Simulation summary

H3O⁺ attack on SiHF2-SiH3 (a molecular model of silicon) in water with hydrolysis of the Si–Si bond, 3 extra explicit H2O, [etchant] = 1 M, associative pathway
functional: ωB97M-V/SMD//B3LYP-D4
remark: this method missed its lab check; the change with temperature is unreliable; probably too high, as the hydronium must stay beside the bond
Δ‡G at 80 °C (greatest increase from the reactants or any preceding local minimum): 162.3 kJ/mol
log10 of the pseudo-first-order Eyring rate constant per bond in s⁻¹ at 80 °C and 1 mol/L etchant: -11.1
Δ‡G at 160 °C (greatest increase from the reactants or any preceding local minimum): 179.0 kJ/mol
log10 of the pseudo-first-order Eyring rate constant per bond in s⁻¹ at 160 °C and 1 mol/L etchant: -8.6